DFT results

We ran ωB97M-V//r2SCAN+rVV10 on the reaction [CH3O3S]* + Hf(NMe2)4 → NMe2* + [CH3O3S]Hf(NMe2)3 (Hf(NMe2)4 = tetrakis(dimethylamido)hafnium) at a full inhibitor layer of methanesulfonic acid (bound by MeSO3H + OH* → CH3SO3* + H2O; 3.4 per nm²) on amorphous SiO2 surface with an OH density of 4.1 nm⁻² (1.45 nm² of surface per supercell) (remark: not checked against measurements; an unconfirmed saddle; one patch of a glass that a learned potential made; the slab has a lower form) and found that its transition-state energy relative to the separated reactants is -0.43 eV and its transition-state energy relative to the adsorbed state is 0.56 eV.